Computed values

tetragonal Pt6SnBi in P4/mmm, no. 123 by r2SCAN => CIELAB lightness L* 81, redness (a*) 0.00, yellowness (b*) -1, chroma in the CIE L*a*b* colour space 1
D019 Fe3Ge in P6_3/mmc, no. 194 by r2SCAN => CIELAB lightness L* 79, redness (a*) -1, yellowness (b*) 1, chroma in the CIE L*a*b* colour space 1
monoclinic PtAuSe4 in C2/m, no. 12 by r²SCAN+rVV10 => CIELAB lightness L* 85, redness (a*) -1, yellowness (b*) 4, chroma in the CIE L*a*b* colour space 4
orthorhombic Ca3Ga2Al9 in Immm, no. 71 by r2SCAN => CIELAB lightness L* 85, redness (a*) 0.00, yellowness (b*) -3, chroma in the CIE L*a*b* colour space 3
tetragonal IrPdZn5 in P4/mmm, no. 123 by r2SCAN => CIELAB lightness L* 80, redness (a*) 1, yellowness (b*) 5, chroma in the CIE L*a*b* colour space 5
HfCu5Zn7 in Imm2 by r2SCAN => CIELAB lightness L* 84, redness (a*) 2, yellowness (b*) 14, chroma in the CIE L*a*b* colour space 14
MgAu3Zn3 in R-3 by r2SCAN => CIELAB lightness L* 86, redness (a*) 0.00, yellowness (b*) 1, chroma in the CIE L*a*b* colour space 1
orthorhombic TiFeSi in Amm2, no. 38 by r2SCAN => CIELAB lightness L* 78, redness (a*) 0.00, yellowness (b*) 2, chroma in the CIE L*a*b* colour space 2